DFT results

* Ca15CoS16 in I4/mmm: Slack's formula on r2SCAN's elastic constants lattice thermal conductivity at 300 K from the Slack model 5.9 W/(m K)